First-principles data

Al(CH₃)Cl₂ on the Al/Cu-terminated η2-CuAl(001) surface, with a the longest and b the shortest cell axis
functional: detailed balance with unit sticking on r²SCAN+rVV10//rev-vdW-DF2
remark: the same calculation in rev-vdW-DF2 missed its lab check on binding energies
log10(k_des/s⁻¹) at 200 °C: -5.7
log10(k_des/s⁻¹) at 300 °C: -1.7
log10(k_des/s⁻¹) at 400 °C: 1.0

Al(CH3CH(CH2)CH3)2(iPr-amd) adsorbed on Al/Cu-terminated θ-CuAl2(101), iPr-amd: N,N'-diisopropylacetamidinate
functional: detailed balance with unit sticking on rev-vdW-DF2
remark: this method missed its lab check on binding energies
log10(k_des/s⁻¹) at 200 °C: 8.9
log10(k_des/s⁻¹) at 300 °C: 10.9
log10(k_des/s⁻¹) at 400 °C: 12.3